DFT results

Q: What does DFT-r2SCAN give for K3Sc2NpS6 [C2/m]?
A: The effective mass of electrons is 0.83 mₑ.

Q: What does r2SCAN+U give for spinel cadmium ferrite [Fd3̄m, #227]?
A: The effective mass of electrons is 18.00 mₑ.

Q: What does DFT-r2SCAN give for Ca₃IrO₆ [P2₁/c, #14]?
A: The effective mass of electrons is 1.30 mₑ.

Task: estimate the r2SCAN+rVV10 result for Mg₂Ga₂SeS₄ [P3̄m1, #164].
Answer: effective mass of electrons 0.23 mₑ